Calculated properties

At the ωB97M-V//ωB97X-D3(BJ) level, gaseous Mo(CH3N(CH3)NH)(N(CH3)2)3 shows a relative energy of the triplet state (singlet taken as zero) of 19.6 kJ/mol. At the rev-vdW-DF2 level, the reaction W(CH3)6* → W(CH2)(CH3)5* + H* on Si-terminated tetragonal WSi2(112) precovered with 3.2 N(CH3)2 per nm² (1.24 nm² cell) shows a d(C–H) at the transition state for the bond being cleaved of 2.02 Å, a rigid-slab imaginary frequency at the first-order saddle point, given as a positive number of 48 cm^-1, a transition-state net Bader charge of the adsorbate of -0.81 e and a change in forward activation energy on including zero-point energy of -0.20 eV. At the r2SCAN level, a regular Si atom (as a self-trapping site) near the interface of amorphous HfO2 on amorphous SiO2 (2.2 Å into the amorphous SiO2 from interface 1, at a site bonded to 4 O) (remark: one site in one model; shallow levels aren't counted; a charge that is stable in HSE06 wasn't tried in r2SCAN) shows a stable charge state across the a-HfO2 band gap of 0.00 e. According to transition-state theory on r2SCAN+rVV10, one NH3 molecule in TiSi2O6 (amorphous) (at one cell's bottleneck, in a ring of 1 Ti, 5 Si and 6 O atoms, centred 1.66 Å from the nearest atom of the undisturbed glass, closest contact H to O 1.76 Å) (remark: not checked against measurements; a learned potential made the glass; may hold only below about 10^-7 Pa; one of the path's saddles is unconfirmed, so the barrier may be too low; a lower path may be missing; uncertain by an order of magnitude or more; a real film may be far more permeable) has a log₁₀[P/(mol m⁻¹ s⁻¹ Pa⁻¹)] (that cell, dilute gas, 25 °C) of -22.9. At the PBEsol ΔSCF on HSE06 geometries level, an O atom (bonded to 1 H at 0.97 Å and 3 Al at 1.97 to 2.02 Å; bonded to the added H; 0.9 Å into the amorphous Al2O3 from the interface) at interstitial H (charge +1; 0.5 Å into the amorphous Al2O3 from the interface) in a stack of a-Al2O3 on (-201)-oriented β-Ga2O3 (remark: atoms' shifts narrowly missed their lab check; one small model of the interface; the glass has partly ordered) shows an O 1s CLS vs. the same atom with the defect absent of 2.74 eV, an initial-state component of the O 1s CLS vs. the same atom in the defect-free cell of 2.52 eV and a final-state relaxation contribution to the O 1s BE shift vs. the same atom with no defect of 0.22 eV. According to HSE06-D3(BJ)//r2SCAN+rVV10, the reaction BCl* → B* + Cl* (decomposition of an adsorbed fragment; the group's Cl moves to a surface Ge atom that is two bonds from its site) bridging the two atoms of one dimer (Ge and Ge) on otherwise clean Si(001)-(2×1) surface whose top layer is Ge (2.36 nm² cell) (remark: not checked against measurements; a state with two lone dangling bonds may have a lower, spin-polarized form; the reference surface isn't in its lowest form) has a reaction energy of 0.98 eV. At the LC-ωPBE-D3(BJ)/SMD//B3LYP-D4 level, the HO2⁻-mediated cleavage of the Si-N bond of the silicon nitride cluster model Si(NHSiH3)(NH2)2-NHSiH3 in water, the O-O bond of HO2⁻ staying intact (3 further explicit waters, etchant at 1 mol/L, associative path) (remark: this method missed its lab check) shows a complexation free energy at 25 °C (reactant complex minus separated reactants) of 20.8 kJ/mol, a ΔG(separated reactants → intermediate adduct) at 25 °C of 42.4 kJ/mol, a free energy of the second transition state (Si–N bond breaking and hydrogen transfer) with respect to the isolated reactants at 25 °C of 56.9 kJ/mol and a free energy of the product complex with respect to the isolated reactants at 25 °C of -16.5 kJ/mol. According to r2SCAN+rVV10, the reaction O-H* + O-Mg(C5H5)* → (O)2Mg* + CpH (later ligand exchange; following O-H* + MgCp2 → O-Mg(C5H5)* + CpH; the grafted Mg is bonded to one O and one OH of the surface) on (101) face of α-cristobalite (SiO2) bearing 4.9 single silanols (≡Si–OH) per square nanometre (1.63 nm² cell) (remark: not checked against measurements; may be largely strain) has an energy of the separated products relative to the initial state of 0.83 eV, a reaction energy to the adsorbed products, before desorption of -0.11 eV and a desorption energy of the gas-phase product of 0.94 eV. At the r2SCAN+rVV10 level, a single Au adatom on bare CoSi2(111), ending in a Si-Co-Si trilayer shows a shortest distance to an Co atom at the transition state of the lowest-barrier hop of 2.43 Å, a vertical distance above the clean surface's outermost atom at the saddle of the minimum-barrier hop of 1.61 Å, a q_Bader at the saddle point of the easiest hop of -0.27 e and a size of the adatom's Hirshfeld spin moment at the activated state of the easiest hop of 0.00 μB. At the r2SCAN+rVV10//rev-vdW-DF2 level, the reaction HCOOH* → COOH* + H* on Rh(111) precovered with 3.0 PF3 per nm² (1.01 nm² cell) (remark: not checked against measurements; the slab's lower magnetic state isn't used) shows a ΔE of reaction with adsorbates at infinite separation of -0.73 eV. According to optB86b-vdW on r2SCAN geometries, osmium diffusing interstitially in Mo3Si [Pm-3n, No. 223] (remark: not checked against measurements; a lower, disordered structure isn't counted) has an E_m (3D) of 1.17 eV, a transition-state solution energy of Os, highest saddle, vs. elemental bulk Os of 7.85 eV, an E_int − E_min, with E_int for the true interstitial and E_min for the lowest-energy form, on a host site of 0.21 eV and a direct interstitial hopping barrier (no intermediate substitutional configuration) of 1.16 eV. At the LAK on r2SCAN geometries level, an O atom (bonded to 2 In and 1 Ga; to 1 In and 2 Ga without the defect; 2.96 Å from the defect) at an O vacancy holding one H (charge +1; as H on metal; the missing O was bonded to 3 Ga; nearest metals Ga at 1.5 Å, Ga at 1.9 Å, Ga at 3.4 Å, Ga at 3.6 Å and Ga at 3.6 Å) in a-In-Ga-O (cation ratio In:Ga = 1:5) (remark: such values missed their lab check; a learned potential made the glass; includes a lasting rearrangement of the glass; the sign means little, as η is near 1) shows a C_Q(¹⁷O) of -3.53 MHz.